| Formula | Case | Functional | Remark | E_act (adsorbed reactants → TS) [eV] | ΔETS vs. isolated reactants [eV] | Backward barrier [eV] |
|---|---|---|---|---|---|---|
| low-cristobalite SiO₂(101) carrying 4.9 single silanol (≡Si–OH) sites per nm² | etch step (*CH2)(*O)2SiF + HCl(g) → (*CH2)(*O)SiClF + *OH (HCl breaking the Si-O back bond; CH2 in place of one of the site's O neighbours), computational cell spanning 1.63 nm² in the surface plane | HSE06-D3(BJ)//r2SCAN+rVV10 with a ωB97M-V cluster correction | r2SCAN+rVV10 missed its lab check on barriers | 1.55 | 1.18 | 0.40 |
| Si(100)-(2×1), with one H on each dimer atom | etch step (*Si)2(*SiH)Si(NH2) + HF(g) → (*Si)2SiF(NH2) + *SiH2 (HF breaking the Si-Si dimer bond), 1.18 nm² cell | rev-vdW-DF2//r2SCAN+rVV10 | r2SCAN+rVV10 missed its lab check on barriers | 1.53 | 0.98 | 2.35 |